compound	space group	case	functional	remark	result	experimental value
rubidium titanium selenide RbTiSe₂	C2/c	-	r²SCAN+rVV10	-	theoretical band gap 0.89 eV	-
NpOSe	P4/nmm	-	SOGGA	-	largest spin moment on one atom 3.184 μB	-
ordered Mg₂IrGe₀.₅Si₀.₅	P6̄m2	Sb_{Ge}, 1 in every 4 substituted	rev-vdW-DF2	doubtful: it includes the strain energy of another functional's geometry	substitution energy 0.87 eV	-
calcium zinc fluoride CaZn₃F₈	Cm	neutral V_{F} (site 5 of 8), supercell size: 36 atoms	HSE06 hybrid DFT	-	theoretical widest gap near the Fermi level 5.887 eV; theoretical gap between filled and empty levels 0.000 eV	-
manganese cobalt aluminum boride MnCoAlB₂	Amm2	-	DFT (PBEsol)	without LO-TO splitting	highest zone-center phonon frequency 900 cm-1	-
lithium magnesium indium oxide LiMgInO₃	Imm2	-	DFT (PBEsol)	-	volume 10.3 Å³/atom	-
PrSF	P4/nmm	(100) face, 3.9 Å slab	PBEsol+SOC	-	net magnetic moment 0.65 μB/atom	-
Au7In6Sn2	R3	Ge substituting for Sn (10-fold site), 1 in 4	r2SCAN meta-GGA	-	lattice constant a 7.886 Å; lattice constant c 19.17 Å; mean distance from the doped site to its 10 nearest neighbours 3.067 Å; change in volume per atom -2.395 %	-
ordered RuCl₂.₅I₀.₅	Amm2	-	HSE06 hybrid DFT	doubtful: a missing or small moment may come from starting with too little spin, or none	density of states within about 0.4 eV of the Fermi level 0.413 states/eV per atom	-
ordered Zr₀.₂₅Ti₀.₇₅N	I4/mmm	C_{N} (next to 4 Ti and 2 Zr), 1 in every 16 substituted	HSEsol	-	density of states within about 0.4 eV of the Fermi level 0.290 states/eV per atom	-
hexagonal yttrium disilicide	-	(101̄1) face, 10.4 Å slab	r2SCAN meta-GGA	-	surface energy 0.62 J/m2	-
Ca-Zn-Sn compound Ca₂ZnSn	P4/mmm	-	DFT (PBEsol)	-	density of states within about 0.4 eV of the Fermi level 0.425 states/eV per atom	-
ordered BeZnTe₁.₅S₀.₅	Cm	-	DFT (PBEsol)	-	hole mass (harmonic mean over directions) 0.265 m_e; shear modulus (Hill average) 30.58 GPa; Young's modulus (Hill average) 78.20 GPa; highest zone-centre vibration of the computed cell 482.9 cm⁻¹; energy of mixing from BeZnTe2 and BeZnS2 in the R3m structure 79.09 meV/atom; Poisson's ratio (Hill average) 0.279	-
YFBr2	Immm	sheet, 3 layers	r²SCAN+D3(BJ)	-	cleavage energy 0.18 J/m2	-
Mn2Ga3	P4/m	-	MACE-MPA-0 (machine-learned potential)	without LO-TO splitting	highest zone-center phonon frequency 207 cm-1	-
potassium silver copper telluride K₂AgCuTe₂	P6̄m2	Pb_{Ag}, 1 in every 4 substituted	DFT-LDA	doubtful: the moment doesn't fit the electron count, so bands are partly filled on this k-mesh	theoretical widest gap near the Fermi level 0.717 eV; theoretical gap between filled and empty levels 0.000 eV	-
CsBr₃ (cesium tribromide)	Pnma	(001) face, 14.3 Å slab	WC	-	electron affinity 4.16 eV	-
In₄Ga₃P₃As₄	Cm	Sn_{In} (next to 3 As and 1 P), 1 in every 12 substituted	HSE06 hybrid DFT	doubtful	substitution energy 1.27 eV	-
InGa₂As₂Sb	Imm2	(100) face, 8.4 Å slab	HSE06 hybrid DFT	-	theoretical smallest direct gap 1.616 eV	-
cesium potassium copper antimonide Cs₃K₂CuSb₂	C2/m	-	DFT (PBEsol)	-	volume 38.6 Å³/atom	-
Nb-Pt compound NbPt₇	C2/m	-	r²SCAN+SOC	-	density of states within about 0.4 eV of the Fermi level 0.779 states/eV per atom	-
B2 IrAl	-	Li_{Al}, 1 in every 16 substituted	vdW-DF3-opt1	-	density of states within about 0.4 eV of the Fermi level 0.144 states/eV per atom	-
BeZnTe2	Cm	(010) surface, 6.2 Å film	HISS	doubtful: it includes the strain energy of another functional's geometry	surface energy 0.39 J/m2	-
Rh-Ni-Cu-Al compound Rh₃Ni₂CuAl₆	C2/m	-	r2SCAN meta-GGA	-	volume 12.8 Å³/atom	-
antiperovskite Na₃TeH	-	-	rVV10	-	shear modulus (Hill average) 18.42 GPa; Young's modulus (Hill average) 44.52 GPa; elastic constant C11 48.28 GPa; elastic constant C12 14.02 GPa; elastic constant C44 19.34 GPa; Poisson's ratio (Hill average) 0.208	-
Ti₄AuC₂Sb	P6̄m2	neutral V_{Au}, 32-atom supercell, elemental reference states	r2SCAN meta-GGA	-	formation energy 1.78 eV	-
gadolinium yttrium scandium oxide Gd₃YSc₄O₁₂	Pm	-	r2SCAN meta-GGA	-	formation energy -3.82 eV/atom	-
Al₂BPAs₂	P3m1	(112̄0) face, 9.4 Å slab	vdW-DF	-	electron affinity 4.24 eV	-
Sc-Ru-Ga-Zn compound Sc₃RuGa₂Zn₃	P6̄2m	-	r2SCAN meta-GGA	-	formation energy -0.48 eV/atom	-
alpha-B	R-3m	(10-11) surface, 12.0 Å film	WC	-	theoretical band gap 0.00 eV	bulk B (phase not stated): band gap = 1.5 eV (0 K)
Ni₂Ge (dinickel germanide)	P6₃/mmc	-	SCAN	-	density of states within about 0.4 eV of the Fermi level 0.559 states/eV per atom	-
potassium thorium gold telluride K₂ThAu₂Te₄	C2/m	-	HSE06 hybrid DFT	-	theoretical band gap 1.40 eV	-